First-principles data

With r²SCAN, we obtain for tetragonal AcMnGe (No. 129) a density of 7.80 g/cm³, an energy above competing phases of 11 meV/atom, a cohesive energy of 4.14 eV/atom and a states at Fermi level of 0.18 per eV per atom. Calculations on monoclinic LiLuO₂ (No. 15) with r²SCAN yield a density of 7.53 g/cm³, an energy above competing phases of 36 meV/atom and a cohesive energy of 6.04 eV/atom. Calculations on cubic Tl₃VS₄ (No. 215) (no spin) with r²SCAN yield a density of 3.11 g/cm³ and a cohesive energy of 3.50 eV/atom. Experiment gives Tl3VS4 (cubic, I-43m) a density of 6.22 g/cm³ (single crystal, 298 K). Calculations on FeF3 (P4/mbm) with r2SCAN+U yield a density of 3.38 g/cm³ and an energy above competing phases of 6 meV/atom. As measured, FeF3 (R-3c) has a density of 3.52 g/cm³ (293 K). Calculations on V3NF3 (P-4m2) with r2SCAN+U yield a density of 4.61 g/cm³. Calculations on orthorhombic Ta₅V₇B₈ (No. 38) with r²SCAN yield a density of 10.20 g/cm³, an energy above competing phases of 30 meV/atom, a cohesive energy of 6.88 eV/atom and a states at Fermi level of 0.30 per eV per atom. With r2SCAN+U, we obtain for hexagonal Ra₂FeRuO₆ (No. 187) a density of 8.09 g/cm³ and an energy above competing phases of -29 meV/atom. With PBE, we obtain for Cs3Ta2Te6 (Cmmm) a density of 5.15 g/cm³, an energy above competing phases of -28 meV/atom, a cohesive energy of 3.69 eV/atom and a states at Fermi level of 0.212 per eV per atom.